ordered Na0.5Li1.5RhO3 in C2/m
functional: r2SCAN
mean Na Bader volume: 6.8 Å³
mean Li Bader volume: 3.1 Å³
mean Rh Bader volume: 10.8 Å³
mean O Bader volume: 12.7 Å³

BaMn2CmO5 in P4/mmm
functional: r²SCAN+U
Mn–O nearest-neighbor distance: 2.02 Å
Cm–O nearest-neighbor distance: 2.48 Å
Ba–O nearest-neighbor distance: 2.81 Å

La2Fe12P7 in Pm
functional: r2SCAN
net spin moment: 0.00 Bohr magnetons per atom

GaLaSi in P63/mmc
functional: r2SCAN
interband contribution to ε2 at 3 eV: 13
interband contribution to ε2 at 5 eV: 7.3

Ba7In2Se6F8 in C2/m
functional: r2SCAN
elastic modulus c44: 20.9 GPa
elastic modulus c55: 15.9 GPa
elastic modulus c66: 23.1 GPa
elastic modulus c15: 0.5 GPa
elastic modulus c25: -10.9 GPa
elastic modulus c35: 6.7 GPa

PdPtSc2 in P4/mmm
functional: r2SCAN
volume per atom: 17.8 Å3/atom

CuMnS2 in Cm
functional: r2SCAN
mean Cu Bader volume: 13.0 Å³
mean Mn Bader volume: 11.4 Å³
mean S Bader volume: 25.7 Å³

AcCoO5Pa in C2/c
functional: r²SCAN+U
E above hull: 124 meV/atom
mass per unit volume: 7.74 g/cm^3
spin-orbit-corrected formation energy per atom: -3.228 eV/atom